trigonal Al$_{6}$P$_{3}$AsSb$_{2}$ in P3m1, trigonal; r2SCAN; electron band mass 0.36 m0
monoclinic In$_{3}$Al$_{2}$PSb$_{4}$ in C2, monoclinic, +1.5% biaxial strain in the (001) plane; r2SCAN; electron band mass 0.06 m0
monoclinic LiH$_{2}$I in P2$_{1}$/m, monoclinic; rev-vdW-DF2 (remark: without LO-TO splitting); highest phonon wavenumber at q = 0 (without LO–TO splitting) 4311 cm⁻¹
NiPd2Fe in P4/mmm, -1% biaxial strain in the (001) plane; PBEsol; strain energy per atom 2.092 meV per atom; direction-averaged in-plane stress σ$_{ip}$ (positive for tension) -2.567 GPa
monoclinic AgAuS in C2/c, monoclinic; rev-vdW-DF2; volume 22.5 Å3/atom
In8P3Sb5 in Cm, Cm order with 29% unlike pairs; r2SCAN50; calculated E$_{g}$ (direct) 2.245 eV
monoclinic Ti$_{3}$Ni$_{3}$PtSb$_{4}$ in Cm, monoclinic; r2SCAN; calculated bandgap energy 0.55 eV
MoCr4Al in F-43m, +1.5% uniaxial strain along [110], other dimensions held; HSE06; calculated bandgap energy 0.00 eV